compound & space group & system & theory & result \\
\hline
AgInB2C2 & P-3m1, no. 164 & - & PBEsol & V/N 11.0 Å³ per atom \\
HfSnCl6 & P312 & at 3 GPa & PBE+D3(BJ) & calculated band gap 2.74 eV \\
Sr2EuCu8Pb3 & Pnnm, no. 58 & - & PBE+U & largest single-site spin moment (m_max) 6.740 Bohr magnetons \\
Al4As3Sb & R3m, no. 160 & at 2 GPa & PBE & frequency of the lowest Γ-point optical mode (negative values denote imaginary frequencies) 46.60 cm^-1 \\